{"formula": "Pb2AlCo2", "sg": "#164", "xc": "SevenNet-l3i5 (machine-learned potential)", "V/N [Å3/atom]": 19.4}